DFT results

* NbRuSi (Pnma): r²SCAN resistivity times mean free path along worst axis 22.9 ×10⁻¹⁶ Ω m²
* Rh₃PtGe₂ (Pmc2₁): r²SCAN resistivity times mean free path along worst axis 19.2 ×10⁻¹⁶ Ω m²
* CaPd₂Ge₂ (P4/nmm): r²SCAN resistivity times mean free path along worst axis 34.3 ×10⁻¹⁶ Ω m²
* Rh₂ZnIn (P4/mmm): r²SCAN resistivity times mean free path along worst axis 12.9 ×10⁻¹⁶ Ω m²
* Cu₄Au₃ (Immm): r²SCAN resistivity times mean free path along worst axis 10.3 ×10⁻¹⁶ Ω m²
* Zr₄N₃ (C2/m): r²SCAN resistivity times mean free path along worst axis 21.9 ×10⁻¹⁶ Ω m²
* Y7Pd2Zn (P4/mbm): r²SCAN resistivity times mean free path along worst axis 35.3 ×10⁻¹⁶ Ω m², spin polarisation of current -21 %
* Ca₂ZrPt₄Ge₃ (P4̄m2): r²SCAN resistivity times mean free path along worst axis 27.9 ×10⁻¹⁶ Ω m²
* Sc2CrRh9 (P4/mmm): r²SCAN resistivity times mean free path along worst axis 17.0 ×10⁻¹⁶ Ω m²
* Y₃Pt₁₂Sn (P4/mmm): r²SCAN resistivity times mean free path along worst axis 23.3 ×10⁻¹⁶ Ω m²
* CaHf₃N₄ (P6₃/mmc): r²SCAN resistivity times mean free path along worst axis 25.2 ×10⁻¹⁶ Ω m²
* Ba₃Pt₂ (P3̄m1): r²SCAN resistivity times mean free path along worst axis 26.6 ×10⁻¹⁶ Ω m²